crystal; symmetry; case; theory; remark; magnetic moment [μB/atom]
VKOS; Pmm2; -; GGA-PBEsol; -; 0.50
B2 TiCu; Pm-3m; started as P4/mmm; GGA-PBE; doubtful: the cells may be in different spin or electronic states, so their differences needn't come from the stated change; 0.44
EuGa4Al8; I4/mmm; -; PBE+U; -; 0.55
cubic dipotassium hexabromorhenate; -; -2% biaxial strain in the (111) plane; optB86b-vdW; not the ground state; 0.33